First-principles data

## Rh3IrGe4 (Pm)
r2SCAN results
field gradient Vzz (Ir): 21.8 ×10²¹ V/m²
field gradient's asymmetry (Ir): 0.07
quadrupole coupling size (Ir): 429 MHz
highest NQR line (Ir): 215 MHz